Simulation summary

r2SCAN gives an O atom (bonded to 1 Ga and 2 Zn; 3.21 Å from the defect) at interstitial H (charge -1; as a hydroxyl; nearest metals Ga at 2.5 Å, Zn at 2.5 Å, Ga at 2.5 Å, Ga at 2.7 Å and Ga at 2.8 Å) in amorphous Ga-Zn-O with Ga:Zn = 2:1 (remark: such values missed their lab check; a learned potential made the glass; metals trap two of the electrons) a quadrupole coupling C_Q of ¹⁷O of 5.29 MHz and a field-gradient asymmetry η of 0.66. HSE06 on r2SCAN geometries gives an O atom (bonded to 2 In and 1 Ga; to 3 In and 1 Ga without the defect; 2.53 Å from the defect) at interstitial H (charge -1; as H on metal; nearest metals In at 1.7 Å, In at 2.3 Å, Ga at 3.0 Å, In at 3.1 Å and Ga at 3.1 Å) in amorphous In-Ga-O with In:Ga = 1:2 (remark: such values missed their lab check; a learned potential made the glass; usually not the lowest form at this charge) a quadrupole coupling C_Q of ¹⁷O of 3.94 MHz. r2SCAN predicts that an O atom (bonded to 2 Ga and 1 Zn at 1.85 to 1.99 Å) in amorphous Ga-Zn-O with Ga:Zn = 5:1 (undefected host, quenched structure no. 3) (remark: such values missed their lab check; a learned potential made the glass) has a quadrupole coupling C_Q of ¹⁷O of 5.03 MHz and a field-gradient asymmetry η of 0.69. HSE06 on r2SCAN geometries gives an O atom (bonded to 1 In, 1 Ga and 1 Zn; 2.51 Å from the defect) at an O vacancy (charge +2; the missing O was bonded to 1 In, 1 Ga and 1 Zn; nearest metals Zn at 1.9 Å, In at 2.2 Å, Zn at 2.5 Å, Ga at 3.1 Å and Zn at 3.4 Å) in melt-quenched amorphous InGaZnO₄ (quench rate 270 K/ps) (remark: such values missed their lab check; a learned potential made the glass; includes a lasting rearrangement of the glass) a quadrupole coupling C_Q of ¹⁷O of 5.61 MHz. r2SCAN gives an O atom (bonded to 2 Ga and 1 Zn; 3.84 Å from the defect) at interstitial H (charge -1; as a hydroxyl; nearest metals Zn at 2.4 Å, Zn at 2.6 Å, Ga at 2.7 Å, In at 2.7 Å and In at 3.0 Å) in amorphous In-Ga-Zn oxide (In:Ga:Zn = 3:2:1) (remark: such values missed their lab check; a learned potential made the glass; metals trap two of the electrons, and in HSE06 such forms are almost never as stable as charge +1; includes a lasting rearrangement of the glass) a quadrupole coupling C_Q of ¹⁷O of 6.20 MHz and a field-gradient asymmetry η of 0.46. r2SCAN gives an O atom (bonded to 3 Ga; 3.95 Å from the defect) at an O vacancy (charge 0; the missing O was bonded to 3 Ga; nearest metals Ga at 1.4 Å, Ga at 1.7 Å, Ga at 2.3 Å, Ga at 3.0 Å and Ga at 3.6 Å) in Ga₂O₃ (amorphous) (remark: such values missed their lab check; a learned potential made the glass) a quadrupole coupling C_Q of ¹⁷O of 5.47 MHz and a field-gradient asymmetry η of 0.30. r2SCAN predicts that an O atom (bonded to 2 In and 1 Ga; 3.24 Å from the defect) at an O vacancy (charge +2; the missing O was bonded to 2 In and 1 Ga; nearest metals In at 2.0 Å, In at 2.1 Å, Ga at 2.4 Å, In at 2.9 Å and Ga at 3.4 Å) in amorphous In-Ga oxide (In:Ga = 2:1) (remark: such values missed their lab check; a learned potential made the glass; includes a lasting rearrangement of the glass) has a quadrupole coupling C_Q of ¹⁷O of 5.20 MHz and a field-gradient asymmetry η of 0.43. LAK on r2SCAN geometries predicts that an O atom (bonded to 2 In and 1 Ga; 3.33 Å from the defect) at an O vacancy (charge +2; the missing O was bonded to 3 In and 1 Ga; nearest metals Ga at 2.3 Å, In at 2.6 Å, In at 2.6 Å, In at 2.6 Å and Zn at 2.7 Å) in amorphous In-Ga-Zn oxide (In:Ga:Zn = 4:1:1) (remark: such values missed their lab check; a learned potential made the glass) has a quadrupole coupling C_Q of ¹⁷O of 4.14 MHz. HSE06 on r2SCAN geometries predicts that an O atom (bonded to 4 Zn; 3.30 Å from the defect) at interstitial H (charge -1; as a hydroxyl; nearest metals Zn at 2.6 Å, Zn at 2.6 Å, Zn at 2.6 Å, Ga at 2.7 Å and Zn at 2.7 Å) in amorphous mixed oxide of indium, gallium and zinc in the atomic proportions 1:3:6 (remark: such values missed their lab check; a learned potential made the glass; metals trap two of the electrons, and in HSE06 such forms are almost never as stable as charge +1; includes a lasting rearrangement of the glass) has a quadrupole coupling C_Q of ¹⁷O of -2.35 MHz. HSE06 on r2SCAN geometries gives an O atom (bonded to 3 Ga; 2.73 Å from the defect) at interstitial H (charge -1; as H on metal; nearest metals Ga at 1.6 Å, Zn at 1.7 Å, Zn at 2.7 Å, Ga at 2.7 Å and Ga at 3.2 Å) in amorphous Ga-Zn-O with Ga:Zn = 1:1 (remark: such values missed their lab check; a learned potential made the glass; usually not the lowest form at this charge; includes a lasting rearrangement of the glass) a quadrupole coupling C_Q of ¹⁷O of 5.49 MHz. r2SCAN predicts that an O atom (bonded to 2 Ga and 1 Zn at 1.82 to 1.95 Å) in amorphous mixed oxide of indium, gallium and zinc in the atomic proportions 2:1:3 (undefected host, quenched structure no. 4) (remark: such values missed their lab check; a learned potential made the glass) has a quadrupole coupling C_Q of ¹⁷O of -5.13 MHz and a field-gradient asymmetry η of 0.73. r2SCAN gives an O atom (bonded to 3 Ga at 1.86 to 1.88 Å) (the lower in coupling of 2 such) in amorphous mixed oxide of indium, gallium and zinc in the atomic proportions 1:4:1 (undefected host, quenched structure no. 4) (remark: such values missed their lab check; a learned potential made the glass) a quadrupole coupling C_Q of ¹⁷O of 4.84 MHz and a field-gradient asymmetry η of 0.53.